DFT results

* the reaction CF4* → CF3* + F* on Rh(100): rev-vdW-DF2 (remark: the program warned about an electronic state) carbon-fluorine distance in the activated complex (bond being broken) 2.27 Å, absolute value of the transition-state imaginary frequency, frozen slab 76 cm-1, total net Bader charge of the adsorbed species in the TS geometry -0.50 e, ZPE difference between transition state and initial state -0.10 eV